{"formula": "SrMoO3 (strontium molybdate(IV))", "sg": "P4/mmm, No. 123", "xc": "r²SCAN+U", "principal EFG component Vzz at the Sr site [×10²¹ V/m²]": -1.87, "strontium electric field gradient (EFG) asymmetry parameter": 0.00, "magnitude of CQ(Sr) [MHz]": 13.8, "frequency of the uppermost Sr NQR line [MHz]": 2.30, "principal EFG component Vzz at the Mo site [×10²¹ V/m²]": 2.42, "molybdenum electric field gradient (EFG) asymmetry parameter": 0.00}
{"formula": "InCuBaF7", "sg": "C2/c, No. 15", "xc": "r²SCAN+U", "principal EFG component Vzz at the Ba site [×10²¹ V/m²]": 2.86, "barium electric field gradient (EFG) asymmetry parameter": 0.60, "magnitude of CQ(Ba) [MHz]": 16.3, "frequency of the uppermost Ba NQR line [MHz]": 8.64, "principal EFG component Vzz at the Cu site [×10²¹ V/m²]": -17.7, "copper electric field gradient (EFG) asymmetry parameter": 0.32}